Within PET-OMat-S (machine-learned potential), P substituting for Ge (site 3 of 5) in Sn3Si3CGe5 (space group P3m1) (1 in 15) is found to have an energy of substitution of 0.41 eV.